Computed values

Crystal, Symmetry, Case, Method, Remark, Result
HfSiO4, I41/amd, "nearest-neighbor B_Si–F_O pair, net charge 0 e", r²SCAN, -, q_Bader(O) for one atom 3.4 Å from the defect center -1.48 e; q_Bader(Hf) for one atom 3.4 Å from the defect center 2.73 e; q_Bader(Hf) for one atom 3.8 Å from the defect center 2.74 e; q_Bader(O) averaged over 3 atoms 3.8 Å from the defect center -1.48 e; q_Bader(O) for one atom 4.0 Å from the defect center -1.48 e; q_Bader(O) for one atom 5.0 Å from the defect center -1.48 e
surface-hydroxylated (0001) α-Al2O3 (areal density of bridging OH = 15.3 nm⁻²), -, "surface O atom (bonded to H and 2 Al, and to V of the adsorbate; donating 2 H bonds to O; level with the adsorbate-free surface's top heavy atom; one of 2 alike) beside the adsorbed product of the step O-H* + VOCl3 → O-VOCl2* + HCl, at a coverage of 0.73/nm²", r2SCAN on r2SCAN+rVV10 geometries, the product may have lower forms, "ground-state QTAIM charge of O -1.50 e; net Bader charge of the core-ionized oxygen atom, core-hole charge included -0.93 e; max–min spread in initial-state O 1s chemical shifts among like atoms 0.34 eV"
monoclinic Ga2O3, -, "nearest-neighbor Ge_Ga–In_Ga pair, +1 charge state, on two gallium sites, the first with 4 oxygen neighbors at 1.84–1.87 Å, the second with 6 at 1.94–2.07 Å", r²SCAN, -, q_Bader(O) averaged over 2 atoms 3.0 Å from the defect center -1.30 e; q_Bader(O) for one atom 3.2 Å from the defect center -1.29 e; q_Bader(O) for one atom 3.3 Å from the defect center -1.30 e; q_Bader(Ga) for one atom 3.7 Å from the defect center 2.00 e; q_Bader(O) for one atom 3.7 Å from the defect center -1.31 e; q_Bader(Ga) for one atom 4.1 Å from the defect center 1.91 e
hydroxylated hexagonal La2O3(0001) (10.0 OH/nm²), -, "O atom (in HO2; bonded to O, and to 3 La of the surface) of the adsorbed product of the step OH* + H2O2 → OOH* + H2O, at a coverage of 0.83/nm²", r2SCAN on r2SCAN+rVV10 geometries, "one of several forms of this termination; the surface is metastable, as it has a lower form; the product may have lower forms", ground-state QTAIM charge of O -0.72 e
"hydroxylated α-cristobalite SiO2(101) (single silanols, 4.9 OH/nm²)", -, "O atom (in C9H24N3O3Zr; bonded to O and C; accepting 2 H bonds from O) of the adsorbed product of the step O-Zr(NEtMe)3* + O3 → O-Zr(NEtMe)2(NMeCHMe-OOOH)* (earlier: Zr(NEtMe)4 binds at O-H and loses NEtMe as HNEtMe), at a coverage of 0.61/nm²", r2SCAN on r2SCAN+rVV10 geometries, the product may have lower forms, ground-state QTAIM charge of O -0.53 e
"hydroxylated monoclinic ZrO2(-111), with 4.5 bridging OH per nm²", -, "surface O atom (bonded to 3 Zr, and to Si of the adsorbate; 0.6 Å below the adsorbate-free surface's top heavy atom) beside intact adsorbed Si(nPr)Cl3, coverage 0.75 per nm²", r2SCAN on r2SCAN+rVV10 geometries, "partly dissociated, with a bond stretched by over 18%; at best metastable, as a reacted form is lower; a bond of the surface opens", "ground-state QTAIM charge of O -1.51 e; net Bader charge of the core-ionized oxygen atom, core-hole charge included -0.92 e"
hydroxyl-terminated bixbyite In2O3(111) with 3.4 bridging OH groups per square nanometer, -, "surface O atom (bonded to 3 In, and to Ga of the adsorbate; 0.4 Å below the adsorbate-free surface's top heavy atom) beside the adsorbed product of the step O-H* + GaEt3 → O-GaEt2* + C2H6, at a coverage of 0.56/nm²", r2SCAN on r2SCAN+rVV10 geometries, the product may have lower forms, "ground-state QTAIM charge of O -1.29 e; net Bader charge of the core-ionized oxygen atom, core-hole charge included -0.82 e"
α-quartz GeO2, P3121, "nearest-neighbor V_O–H_i pair, charge -1, atom: O with 2 Ge at 1.73 to 1.83 Å, 2.8 Å from the defect", r²SCAN, the vacancy's electrons may be shared out unevenly, O Bader charge q (ground state) -1.26 e; O Bader charge variation ΔQ with respect to the perfect lattice 0.00 e
rock-salt MgO, -, "point defect Os_Mg, charge 0, atom: O with 5 Mg at 2.05 to 2.10 Å and 1 Os at 2.18 Å, 2.2 Å from the defect", r²SCAN, -, O Bader charge q (ground state) -1.54 e; O Bader charge variation ΔQ with respect to the perfect lattice 0.13 e
clean NiSi(010) surface (indexed in Pnma with b as the shortest axis), -, "O atom (bonded to S, and to Si of the surface; one of 2 alike) of intact adsorbed SO2, at a coverage of 0.89/nm²", r2SCAN on r2SCAN+rVV10 geometries, "the thin slab distorts; the surface is metastable, as it has a lower form", "ground-state QTAIM charge of O -1.37 e; net Bader charge of the core-ionized oxygen atom, core-hole charge included -0.85 e; core-hole-induced increase in the adsorbate's Bader electron count (overestimates CT) 0.58"
HfZrO4, Pc, "F on O's site next to Y on Zr's site, polar orthorhombic phase, Hf and Zr in alternate (001) planes, charge 0, on the O site with 2 Zr at 2.04 to 2.16 Å and 1 Hf at 2.13 Å", r²SCAN, -, q_Bader(O) for one atom 4.8 Å from the defect center -1.34 e; q_Bader(O) for one atom 4.9 Å from the defect center -1.33 e
rhombohedral perovskite LaAlO3, -, "nearest-neighbor Hf_Al–V_La pair, charge -2, atom: O with 2 Al at 1.87 to 1.88 Å and 3 La at 2.59 to 2.66 Å, 2.7 Å from the defect", r²SCAN, -, O Bader charge q (ground state) -1.56 e; O Bader charge variation ΔQ with respect to the perfect lattice -0.01 e
an extra O atom in amorphous VN, -, "begun with parallel moments, in one cell, at the highest saddle of the easiest endless path, with nearby atoms V 1.85, V 1.94, V 1.98, V 2.13, V 2.17 Å away", GGA-PBEsol, a learned potential made the glass, atoms-in-molecules (AIM) net charge on the O atom -1.14 e; approximate partial volume of O 8.4 Å³; change in the cell's magnetic moment on adding O 0.02 μ_B; max. host atom displacement (N moves most) 0.41 angstrom
"hydroxylated monoclinic HfO2(001), with 7.6 bridging OH per nm²", -, "O atom (bonded to H and C; accepting an H bond from O, donating an H bond to O) of intact adsorbed hexafluoroacetylacetone (enol), coverage 0.95 per nm²", r2SCAN on r2SCAN+rVV10 geometries, "at best metastable, as a reacted form is lower", "ground-state QTAIM charge of O -1.22 e; net Bader charge of the core-ionized oxygen atom, core-hole charge included -0.77 e; core-hole-induced increase in the adsorbate's Bader electron count (overestimates CT) 0.22"
AlN(0001) with 75% OH and 25% H2O on the top-layer Al sites, -, "surface O atom (bonded to 2 H and Al; donating 2 H bonds to O; level with the adsorbate-free surface's top heavy atom; O-Al 1.82 Å) beside reacted acetic acid (split into C2H3O2 (on Al) and H (on O)), at a coverage of 1.00/nm²", r2SCAN on r2SCAN+rVV10 geometries, "the slab has an unscreened polarization field; the surface is metastable, as it has a lower form; other products may be lower", "ground-state QTAIM charge of O -1.47 e; net Bader charge of the core-ionized oxygen atom, core-hole charge included -0.88 e"
bare (100)-oriented copper surface, -, "O atom (bonded to 2 H, and to Cu of the surface) of intact adsorbed H2O, at a coverage of 0.99/nm²", r2SCAN on r2SCAN+rVV10 geometries, -, "ground-state QTAIM charge of O -1.26 e; net Bader charge of the core-ionized oxygen atom, core-hole charge included -1.27 e; core-hole-induced increase in the adsorbate's Bader electron count (overestimates CT) 0.57"
distorted form of the adsorbate-free c-TaN(100) surface, -, "O atom (bonded to H and C, and to Ta of the surface) of intact adsorbed EtCOOH, at a coverage of 0.65/nm²", r2SCAN on r2SCAN+rVV10 geometries, "the thin slab distorts; the surface is metastable, as it has a lower form; at best metastable, as a reacted form is lower", "ground-state QTAIM charge of O -1.18 e; net Bader charge of the core-ionized oxygen atom, core-hole charge included -0.82 e; core-hole-induced increase in the adsorbate's Bader electron count (overestimates CT) 0.59"